Calculated properties

According to DFT (r2SCAN), Y3Pt4Zn2 (space group C2/m) has an ε_2^inter(0.5 eV) of 66, an ε_2^inter(0.75 eV) of 41, an ε_2^inter(1 eV) of 31, an ε_2^inter(1.25 eV) of 26, an ε_2^inter(1.5 eV) of 23 and an ε_2^inter(2 eV) of 15.